crystal  system  method  remark  result
gaseous Al(acnac)3  acnac: 4-methylamino-3-penten-2-onato  PBE0-D3(BJ)  -  dipole moment 2.01 D; HOMO energy -5.57 eV; calculated HOMO-LUMO gap 4.84 eV; zero-point energy 1219.1 kJ/mol; standard entropy at 298 K 753 J/(mol K); harmonic wavenumber of the strongest infrared band 1591 cm-1
gaseous MeNO2⁻  doublet, anion of: nitromethane  ωB97X-D3(BJ)  -  Hirshfeld charge on the CH3 group -0.07 e; Hirshfeld charge on the N atom -0.02 e; Hirshfeld charge on each O atom -0.46 e; Hirshfeld spin population on the CH3 group 0.09; Hirshfeld spin population on the N atom 0.41; Hirshfeld spin population on each O atom 0.25
oxygen vacancy with 2 incorporated hydrogen atoms near the interface of amorphous Al₂O₃ on amorphous SiO₂  at a depth of 0.6 Å in amorphous Al₂O₃ from interface 1  r2SCAN  one site in one model; a lower structure may be missing; the passivant doesn't stay bonded at the defect; includes a wider rearrangement of the stack; an unsure charge correction; its depth differs with its charge; not checked against measurements  binding energy (positive if bound) relative to 2 separate atoms of interstitial H 3.6 Å into the amorphous SiO2 (Fermi level at the VBM of amorphous Al2O3) -0.37 eV
P21/c ZrO₂ with 12.5% of the cations replaced by Al and 12.5% by Nb  cell and ions relaxed to zero stress, single Zr₂₄Al₄Nb₄O₆₄ SQS cell  r2SCAN+rVV10  -  mean static permittivity (at fixed strain) 21.1; lowest principal static permittivity (at fixed strain) 17.4; middle principal static permittivity (at fixed strain) 21.9; highest principal static permittivity (at fixed strain) 24.0
gaseous ReI5⁻  quartet, anion of: rhenium pentaiodide  ωB97X-D3(BJ)  -  zero-point energy 0.088 eV; lowest harmonic wavenumber 25 cm-1; highest harmonic wavenumber 226 cm-1
gaseous Ru(CO)2(N2)  name: dicarbonyl(dinitrogen)ruthenium  ωB97M-V//ωB97X-D3(BJ)  -  electronic energy of the triplet relative to the singlet 0.36 eV
gaseous SiMe2(OMe)2  name: dimethoxydimethylsilane  CCSD(T)//ωB97X-D3(BJ)  not checked against measurements  vertical ionization energy 10.29 eV; adiabatic ionization energy 9.35 eV
a free-standing (011) film of 8 cation layers cut from monoclinic (P21/c) HfO2  with 3 H2O taken up on each face per 37 Å² cell  one-shot HSE06 on r2SCAN+rVV10 orbitals and geometries  not checked against measurements; sensitive to the arrangement of H  change in ionisation energy from the bare film (from the bulk band edge, mean of both faces) -0.47 eV